Computed values

1. Cu1 Ir1 Mg4 (P4/mmm), (110) facet, 9.1 Å thick film: DFT (r2SCAN) density of states within about 0.2 eV of the Fermi level 0.446 states/eV per atom
2. Fe2Co2Ni (R3m): hybrid DFT (HSE06) density of states within about 0.2 eV of the Fermi level 0.481 states/eV per atom, spin polarisation near the Fermi level -58.26 %, largest spin moment on one atom 3.176 μB
3. Ge2 Ru3 Sc3 Si1 (P-62m), (10-10) facet, 12.0 Å thick film: vdW-DF2 density of states within about 0.2 eV of the Fermi level 0.534 states/eV per atom
4. Al1 Mg2 Pt1 (P63/mmc): hybrid DFT (HSE06) density of states within about 0.2 eV of the Fermi level 0.247 states/eV per atom
5. PdAgZn2 (Fm-3m), (110) surface, 10.8 Å film: DFT-PBEsol density of states within about 0.2 eV of the Fermi level 0.345 states/eV per atom
6. Nb2TiSe6 (C2/m), sheet, 1 layer: DFT (LDA) density of states within about 0.2 eV of the Fermi level 0.630 states/eV per atom
7. Co1 Ta5 (Cmmm): hybrid DFT (HSE06) density of states within about 0.2 eV of the Fermi level 0.706 states/eV per atom
8. Cu2 Ni1 O3 (Pmmn), (010) facet, 18.7 Å thick film: DFT (r2SCAN) (remark: not the ground state) density of states within about 0.2 eV of the Fermi level 0.374 states/eV per atom, spin polarisation near the Fermi level 5.64 %, largest spin moment on one atom 1.625 μB
9. As1 La1 Ru2 Si1 (I4mm), (100) facet, 8.4 Å thick film: r2SCAN+SOC density of states within about 0.2 eV of the Fermi level 0.461 states/eV per atom
10. Co1 Ga1 Mn1 (I4mm), (100) facet, 4.4 Å thick film: DFT (r2SCAN) density of states within about 0.2 eV of the Fermi level 0.392 states/eV per atom, spin polarisation near the Fermi level 18.94 %, largest spin moment on one atom 4.042 μB
11. Ta6Cr5Mn (Immm), (001) surface, 6.5 Å film: rMS-RPBEl density of states within about 0.2 eV of the Fermi level 1.078 states/eV per atom, largest spin moment on one atom 2.232 μB
12. Eu1 Ga4 (I4/mmm): HISS density of states within about 0.2 eV of the Fermi level 0.153 states/eV per atom, spin polarisation near the Fermi level 9.50 %, largest spin moment on one atom 6.988 μB
13. Al5 Cu2 (I4/mmm), (101) facet, 8.3 Å thick film: DFT (r2SCAN) (remark: doubtful) density of states within about 0.2 eV of the Fermi level 0.331 states/eV per atom
14. Rh2CuAl8 (C2/m), (010) surface, 20.4 Å film: HISS density of states within about 0.2 eV of the Fermi level 0.266 states/eV per atom
15. Lu1 Sn2, thin (001)-oriented layer, slab thickness of about 8 Å: HSE12s density of states within about 0.2 eV of the Fermi level 0.420 states/eV per atom
16. Cu5 Ni4 (I4/mmm), (110) facet, 10.5 Å thick film: r2SCAN+rVV10 density of states within about 0.2 eV of the Fermi level 0.779 states/eV per atom, spin polarisation near the Fermi level -60.91 %, largest spin moment on one atom 0.835 μB
17. Ag3 Al1 (C2/m): OFR2 density of states within about 0.2 eV of the Fermi level 0.273 states/eV per atom
18. Co1 Rh1 Ti1 Zn1 (F-43m), (110) facet, 8.3 Å thick film: DFT (r2SCAN) density of states within about 0.2 eV of the Fermi level 0.591 states/eV per atom
19. AgCu2Al (Pmmn), (100) surface, 8.6 Å film: hybrid DFT (HSE06) density of states within about 0.2 eV of the Fermi level 0.306 states/eV per atom
20. Hf1 Si2 Ta3 (Fmm2): DFT-PBEsol density of states within about 0.2 eV of the Fermi level 0.567 states/eV per atom
21. Sc6Sn2Si (P-62m), (10-10) surface, 6.6 Å film: DFT-PBEsol density of states within about 0.2 eV of the Fermi level 1.740 states/eV per atom
22. Co2 Ni7 (P-31m), (11-20) facet, 4.2 Å thick film: HSE12 (remark: doubtful: the run may have ended in a false, metastable or unconverged electronic or spin state) density of states within about 0.2 eV of the Fermi level 0.151 states/eV per atom, spin polarisation near the Fermi level 53.84 %, largest spin moment on one atom 2.244 μB
23. Ni3Al (Pmmn), (001) surface, 8.6 Å film: HSEsol density of states within about 0.2 eV of the Fermi level 0.437 states/eV per atom
24. Ir2 Rh1 (I4/mmm): rSCAN density of states within about 0.2 eV of the Fermi level 0.977 states/eV per atom, mean Fermi velocity 6.304 10⁵ m/s
25. Se1 V2 (P4/nmm), two-dimensional crystal, 1L: LDA+SOC density of states within about 0.2 eV of the Fermi level 0.861 states/eV per atom
26. Cu4 In1 Pd7 (P-1), (001) facet, 6.6 Å thick film: WC (remark: doubtful) density of states within about 0.2 eV of the Fermi level 0.669 states/eV per atom
27. As2 W1 (C2/m), (010) facet, 9.9 Å thick film: TASK density of states within about 0.2 eV of the Fermi level 0.334 states/eV per atom
28. LaIrGa3 (I4mm), (100) surface, 4.3 Å film: DFT-PBEsol (remark: doubtful) density of states within about 0.2 eV of the Fermi level 0.986 states/eV per atom
29. Co1 Sn1 Y1 (Pnma), (100) facet, 10.8 Å thick film: r2SCAN+rVV10 density of states within about 0.2 eV of the Fermi level 0.680 states/eV per atom
30. SrAu3Sn2 (C2/m), (110) surface, 9.2 Å film: HISS density of states within about 0.2 eV of the Fermi level 0.266 states/eV per atom
31. Mo2IrCo (P4/mmm), (110) surface, 5.7 Å film: DFT-PBEsol density of states within about 0.2 eV of the Fermi level 1.213 states/eV per atom
32. Ti2Ag3 (P4/nmm), (100) surface, 5.0 Å film: r2SCAN+SOC (remark: doubtful) density of states within about 0.2 eV of the Fermi level 0.639 states/eV per atom, largest spin moment on one atom 1.426 μB, largest orbital moment on one atom, in size 0.016 μB